Task: estimate the r²SCAN result for rhombohedral TiAl5 (#167).
Answer: bulk resistivity at room temperature 38.1 μΩ-cm

Task: estimate the r²SCAN result for 4H-Au (P63/mmc) (started as P63/mmc).
Answer: bulk resistivity at room temperature 3.2 μΩ-cm
Experiment gives Au (Fm-3m) a resistivity of 2.4 μΩ cm (bulk value).

Q: What does GGA-PBEsol give for BaPtCu (P-6m2) (on the lattice of BaPtZn)?
A: The bulk resistivity at room temperature is 12.9 μΩ-cm.

Task: estimate the GGA-PBEsol result for tetragonal CaMgYZn (#99).
Answer: bulk resistivity at room temperature 45.5 μΩ-cm

Task: estimate the r²SCAN result for TiIr2In (I4/mmm) (on the lattice of HfIr2In).
Answer: bulk resistivity at room temperature 18.0 μΩ-cm

Q: What does GGA-PBEsol give for TaMo7 (P4/mmm)?
A: The bulk resistivity at room temperature is 7.0 μΩ-cm.

Q: What does GGA-PBEsol give for tetragonal Rh2PtSn (#123)?
A: The bulk resistivity at room temperature is 19.8 μΩ-cm.

Q: What does GGA-PBEsol give for monoclinic Sr2ZnGa3 (#8)?
A: The bulk resistivity at room temperature is 37.5 μΩ-cm.

Task: estimate the r²SCAN result for tetragonal ScZrTe (#129).
Answer: bulk resistivity at room temperature 29.1 μΩ-cm

Q: What does GGA-PBEsol give for hexagonal Mg3La3Zn2Al (#189)?
A: The bulk resistivity at room temperature is 128.0 μΩ-cm.

Q: What does GGA-PBEsol give for Ti2NSb (R3m)?
A: The bulk resistivity at room temperature is 18.7 μΩ-cm.

Q: What does GGA-PBEsol give for cubic Sc2RuNi (#225) (remark: doubtful: two programs disagree under PBEsol)?
A: The bulk resistivity at room temperature is 5.2 μΩ-cm.

Q: What does GGA-PBEsol give for orthorhombic BaAuInGa2 (#44)?
A: The bulk resistivity at room temperature is 21.7 μΩ-cm.

Q: What does r²SCAN give for rhombohedral Ta2AlC (#160) (in the unit cell of V2AlC)?
A: The bulk resistivity at room temperature is 7.7 μΩ-cm.
As measured, unstrained Ta2AlC (P63/mmc) has a resistivity of 23 μΩ cm (273 K).

Task: estimate the GGA-PBEsol result for orthorhombic CuAl3 (#59).
Answer: bulk resistivity at room temperature 5.1 μΩ-cm

Q: What does GGA-PBEsol give for tetragonal Ag3Al5 (#99)?
A: The bulk resistivity at room temperature is 6.6 μΩ-cm.